compound & symmetry & case & method & remark & surface energy [J/m2] \\
\hline
rhombohedral ordered Mg$_{0.2}$Hg$_{0.4}$Zn$_{0.4}$Te (11$\bar{2}$0) & R3m & d$_{slab}$ = 4.5 Å & HISS & doubtful: it includes the strain energy of another functional's geometry & 0.19 \\
Pb3Sn2STe4 & R3m & (11-20) surface, 6.7 Å film & DFT-LDA & doubtful: it includes the strain energy of another functional's geometry & 0.55 \\
hexagonal CaAuSb (11$\bar{2}$0) & P6$_{3}$mc & d$_{slab}$ = 9.3 Å & HSE06 hybrid DFT & doubtful: it includes the strain energy of another functional's geometry & 0.74 \\
cubic LaAgZn$_{2}$ (110) & Fm$\bar{3}$m & d$_{slab}$ = 4.8 Å & SevenNet-l3i5 (machine-learned potential) & - & 0.44 \\
tetragonal TiMnRh$_{2}$ (110) & P4/mmm & d$_{slab}$ = 4.3 Å & DFT (PBEsol) & - & 2.06 \\
monoclinic Ca$_{4}$PtAu (001) & C2/c & d$_{slab}$ = 5.5 Å & WC & doubtful: it includes the strain energy of another functional's geometry & 0.85 \\
orthorhombic LiVF$_{4}$ (100) & Cmmm & d$_{slab}$ = 9.6 Å & PBEsol+SOC & - & 1.71 \\
rhombohedral Ti$_{2}$CSb (11$\bar{2}$0) & R$\bar{3}$m & d$_{slab}$ = 6.4 Å & LDA (VWN) & doubtful: it includes the strain energy of another functional's geometry & 2.06 \\
rhombohedral PdNiF$_{6}$ (11$\bar{2}$0) & R$\bar{3}$ & d$_{slab}$ = 7.4 Å & SevenNet-l3i5 (machine-learned potential) & - & 0.64 \\
monoclinic Sr$_{2}$In$_{2}$Al (001) & C2/m & d$_{slab}$ = 10.5 Å & OFR2 & doubtful: it includes the strain energy of another functional's geometry & 0.67 \\
tetragonal Hf$_{4}$Ru$_{5}$Sn (110) & P4/mmm & d$_{slab}$ = 9.1 Å & DFT (PBEsol) & - & 2.23 \\
cubic In$_{3}$Sn (111) & Pm$\bar{3}$m & d$_{slab}$ = 10.8 Å & HISS & doubtful: it includes the strain energy of another functional's geometry & 0.38 \\
GdAl2Si2 & P-3m1 & (11-20) surface, 4.2 Å film & DFT (PBEsol) & - & 1.19 \\
orthorhombic Ta$_{2}$CN (110) & Cmc2$_{1}$ & d$_{slab}$ = 12.4 Å & PET-OMAD-S (machine-learned potential) & - & 2.89 \\
orthorhombic CaCuP$_{2}$ (100) & Cmcm & d$_{slab}$ = 10.2 Å & DFT (PBEsol) & - & 0.96 \\
monoclinic Pd$_{5}$Se (100) & C2/m & d$_{slab}$ = 7.7 Å & r2SCAN+SOC & - & 0.67 \\